Computed values

DFT-HSE06 predicts that Cu$_{23}$O$_{12}$ [#164] has a density of 5.91 g/cm³ and an energy above competing phases of 39 meV/atom. DFT-r2SCAN predicts that AlMn$_{2}$O$_{6}$ [#136] has a density of 4.75 g/cm³, an energy above competing phases of 78 meV/atom, a cohesive energy of 5.19 eV/atom and a states at Fermi level of 0.44 per eV per atom. DFT-r2SCAN predicts that InBiY$_{2}$O$_{7}$ [#2] has a density of 6.89 g/cm³, an energy above competing phases of 5 meV/atom and a cohesive energy of 5.50 eV/atom. DFT-r2SCAN gives Hg$_{3}$Cs$_{2}$C$_{22}$ [#2] a density of 4.92 g/cm³, an energy above competing phases of 24 meV/atom, a cohesive energy of 6.35 eV/atom and a states at Fermi level of 0.19 per eV per atom. DFT-r2SCAN gives Sc$_{3}$Sb$_{2}$N$_{2}$ [#164] a density of 5.18 g/cm³, an energy above competing phases of 142 meV/atom, a cohesive energy of 5.25 eV/atom and a states at Fermi level of 0.21 per eV per atom. DFT-r2SCAN predicts that Tl2SiO5 [C2/c] has a density of 7.89 g/cm³, an energy above competing phases of 23 meV/atom and a cohesive energy of 4.48 eV/atom. revTPSS gives Pt$_{2}$Ni$_{4}$W$_{3}$ [#71] a density of 16.66 g/cm³ and a states at Fermi level of 0.60 per eV per atom. DFT-r2SCAN predicts that Si$_{4}$O$_{7}$Te [#147] has a density of 2.39 g/cm³ and a cohesive energy of 6.01 eV/atom. r²SCAN+rVV10 gives Zr2As [I4/mmm] a density of 7.29 g/cm³, an energy above competing phases of 39 meV/atom, a cohesive energy of 6.04 eV/atom and a states at Fermi level of 0.61 per eV per atom. DFT-r2SCAN predicts that Cu$_{5}$La$_{6}$Sb$_{8}$ [#17] has a density of 7.34 g/cm³, an energy above competing phases of 16 meV/atom, a cohesive energy of 4.32 eV/atom and a states at Fermi level of 0.30 per eV per atom. DFT-r2SCAN predicts that FeNi$_{2}$S$_{3}$ [#44] has a density of 4.49 g/cm³, a cohesive energy of 4.28 eV/atom and a states at Fermi level of 0.403 per eV per atom. DFT-r2SCAN gives AlGa$_{4}$LuLa$_{2}$O$_{12}$ [#142] a density of 6.54 g/cm³, an energy above competing phases of 31 meV/atom and a cohesive energy of 5.95 eV/atom. r²SCAN+rVV10 gives cubic Ca2Sn [Fm-3m] a density of 3.11 g/cm³, an energy above competing phases of 25 meV/atom and a cohesive energy of 3.38 eV/atom. Measurements on Ca2Sn (Pnma) find a density of 3.47 g/cm³ (single crystal, 273 K). DFT-r2SCAN gives Zn$_{31}$PbS$_{32}$ [#215] a density of 4.24 g/cm³, an energy above competing phases of 24 meV/atom and a cohesive energy of 3.18 eV/atom. r²SCAN+rVV10 gives Nb$_{4}$Sn$_{3}$PbO$_{12}$F$_{4}$ [#2] a density of 5.99 g/cm³, an energy above competing phases of 13 meV/atom and a cohesive energy of 5.86 eV/atom. DFT-r2SCAN gives Nb$_{4}$Cu$_{3}$O$_{11}$ [#167] a density of 5.79 g/cm³, an energy above competing phases of 108 meV/atom, a cohesive energy of 6.04 eV/atom and a states at Fermi level of 0.22 per eV per atom. DFT-r2SCAN gives NaScHfSe4 [P21/m] a density of 5.05 g/cm³, an energy above competing phases of 4 meV/atom and a cohesive energy of 4.80 eV/atom. r²SCAN+rVV10 gives Mo$_{2}$Nb$_{5}$Pd$_{2}$N$_{6}$ [#160] a density of 9.10 g/cm³, an energy above competing phases of 26 meV/atom, a cohesive energy of 6.59 eV/atom and a states at Fermi level of 0.23 per eV per atom. OFR2 predicts that rock-salt MnN has a density of 6.49 g/cm³ and a states at Fermi level of 0.33 per eV per atom. r²SCAN+rVV10 predicts that Rh$_{2}$Ge$_{3}$Te$_{3}$ [#2] has a density of 7.37 g/cm³, an energy above competing phases of 103 meV/atom, a cohesive energy of 4.24 eV/atom and a states at Fermi level of 0.08 per eV per atom. DFT-r2SCAN predicts that Zr$_{2}$ScN$_{2}$Te [#194] has a density of 6.91 g/cm³, an energy above competing phases of 268 meV/atom, a cohesive energy of 6.04 eV/atom and a states at Fermi level of 0.66 per eV per atom. r²SCAN+rVV10 predicts that AgPS$_{3}$ [#136] has a density of 3.35 g/cm³ and a cohesive energy of 3.41 eV/atom. DFT-r2SCAN gives Cu$_{3}$Ir$_{2}$ [#164] a density of 14.82 g/cm³, an energy above competing phases of 57 meV/atom, a cohesive energy of 5.13 eV/atom and a states at Fermi level of 0.62 per eV per atom. DFT-r2SCAN gives CsSc19C14 [I4/m] a density of 3.55 g/cm³, an energy above competing phases of 88 meV/atom, a cohesive energy of 5.94 eV/atom and a states at Fermi level of 0.04 per eV per atom.